{"compound": "intermetallic Ta3WMo8 (001)", "space_group": "Immm", "system": "9.5 Å thick layer", "method": "BLYP", "WF [eV]": 3.3}
{"compound": "tantalum molybdenum carbide TaMo2C", "system": "thin film exposing the (11-20) face, film thickness ~8 Å, plane indexed on the ordered lattice, Cr replacing the outermost Mo atoms", "method": "HSE", "remark": "doubtful", "WF [eV]": 3.9}